Simulation summary

Calculations on monoclinic K2Li2ThS4 (0 1 0) (C2/m) (8.2-Å-thick slab) with DFT (PBEsol) yield a surface energy of 0.77 J/m2. With r2SCAN meta-GGA, we obtain for cubic Rh2ZnGe (1 1 0) (Fm-3m) (6.3-Å-thick slab) a surface energy of 1.33 J/m2. With HSE06 hybrid DFT, we obtain for the (010) surface of CaTa2O6 (C2/m) (5.7 Å film) a surface energy of 1.05 J/m2. Calculations on hexagonal CaNi2Ga (10-10) (P63/mmc) (10.6-Å-thick slab) with vdW-DF-cx (remark: doubtful: it includes the strain energy of another functional's geometry) yield a surface energy of 1.78 J/m2. With GAM, we obtain for the (001) surface of TlCO2H (Pnna) (5.8 Å film) (remark: doubtful: it includes the strain energy of another functional's geometry) a surface energy of 0.22 J/m2. Calculations on tetragonal Sc2RhPd (1 1 0) (P4/mmm) (4.5-Å-thick slab) with r2SCAN meta-GGA yield a surface energy of 1.39 J/m2. Calculations on monoclinic Ta4W4Mo3 (1 0 0) (C2/m) (14.3-Å-thick slab) with DFT (PBEsol) yield a surface energy of 3.43 J/m2. Calculations on cubic CoFe (1 1 0) (Pm-3m) (9.9-Å-thick slab) with DFT (PBEsol) yield a surface energy of 2.61 J/m2. With DFT-LDA, we obtain for cubic PuRu (1 1 0) (Pm-3m) (7.0-Å-thick slab) (remark: doubtful) a surface energy of 1.44 J/m2. With r2SCAN+SOC, we obtain for tetragonal LaZr2Ir2 (1 0 0) (I4/mmm) (6.8-Å-thick slab) (remark: doubtful: it includes the strain energy of another functional's geometry) a surface energy of 1.71 J/m2. With r2SCAN+D3(BJ), we obtain for the (010) surface of Ba2CaUO6 (P21/c) (9.1 Å film) a surface energy of 1.32 J/m2. Calculations on tetragonal Ca5Mg4Y (1 0 1) (P4/mmm) (15.2-Å-thick slab) with r2SCAN+SOC (remark: doubtful: it includes the strain energy of another functional's geometry) yield a surface energy of 0.72 J/m2. Calculations on the (001) surface of RhIn4 (P4/mmm) (6.0 Å film) with PET-MAD-S 1.6 (machine-learned potential) yield a surface energy of 0.65 J/m2. With r2SCAN meta-GGA, we obtain for the (001) surface of KMnO4 (Pnma) (3.7 Å film) a surface energy of 0.16 J/m2. Calculations on triclinic Ba2Se3 (0 1 0) (P-1) (4.9-Å-thick slab) with r2SCAN meta-GGA yield a surface energy of 0.51 J/m2. With DFT (PBEsol), we obtain for tetragonal La4Y4Sc (0 0 1) (I4/mmm) (7.6-Å-thick slab) a surface energy of 0.95 J/m2. With r2SCAN meta-GGA, we obtain for tetragonal CoTi2Ge2 (1 0 0) (P4/mbm) (12.1-Å-thick slab) a surface energy of 1.86 J/m2. Calculations on the (101) surface of Hf4TiZn5 (P4/mmm) (12.6 Å film) with PET-OMat-S+D3(BJ) (machine-learned potential) yield a surface energy of 2.29 J/m2. Calculations on tetragonal La2SbTe3 (1 0 0) (P4/nmm) (8.8-Å-thick slab) with DFT-LDA (remark: doubtful: it includes the strain energy of another functional's geometry) yield a surface energy of 0.76 J/m2. Calculations on tetragonal KAgSe (1 0 0) (P4/nmm) (13.3-Å-thick slab) with r2SCAN meta-GGA yield a surface energy of 0.39 J/m2. Calculations on the (101) surface of VW2Cr3 (P4/mmm) (11.2 Å film) with HISS (remark: doubtful: it includes the strain energy of another functional's geometry) yield a surface energy of 4.15 J/m2. Calculations on the (11-20) surface of Y4Ag2InGa (R-3m) (7.7 Å film) with PET-OMAD-S (machine-learned potential) yield a surface energy of 0.98 J/m2. Calculations on rhombohedral Po (10-10) (8.2-Å-thick slab) with N12-SX (remark: doubtful: it includes the strain energy of another functional's geometry) yield a surface energy of 0.10 J/m2. Calculations on orthorhombic CsAlCl4 (1 0 0) (Pnma) (5.8-Å-thick slab) with DFT-LDA (remark: doubtful: it includes the strain energy of another functional's geometry) yield a surface energy of 0.12 J/m2. With MACE-MPA-0 (machine-learned potential), we obtain for the (010) surface of orthorhombic NiGe (Pnma) (5.1 Å film) a surface energy of 1.37 J/m2. With r2SCAN meta-GGA, we obtain for the (100) surface of ZrCuSi2 (P4/nmm) (7.4 Å film) (remark: doubtful: it includes the strain energy of another functional's geometry) a surface energy of 2.00 J/m2. Calculations on tetragonal TiNbAu (1 0 0) (P4/nmm) (8.3-Å-thick slab) with rMS-RPBEl (remark: doubtful: it includes the strain energy of another functional's geometry) yield a surface energy of 2.07 J/m2. Calculations on trigonal Ga3AlPAs3 (11-20) (P3m1) (7.9-Å-thick slab) with AM05 (remark: doubtful: it includes the strain energy of another functional's geometry) yield a surface energy of 0.61 J/m2. Calculations on monoclinic AuSn3Sb (0 1 0) (P21/c) (6.7-Å-thick slab) with PET-OMat-S (machine-learned potential) yield a surface energy of 0.25 J/m2. With HSE06 hybrid DFT, we obtain for the (11-20) surface of BaSrPtSi (R3m) (8.5 Å film) (remark: doubtful: it includes the strain energy of another functional's geometry) a surface energy of 0.60 J/m2. With SevenNet-l3i5 (machine-learned potential), we obtain for B2 OsAl (1 1 0) (6.4-Å-thick slab) a surface energy of 2.22 J/m2. Calculations on the (110) surface of BaYPt2 (P4/mmm) (5.0 Å film) with r2SCAN meta-GGA yield a surface energy of 0.73 J/m2.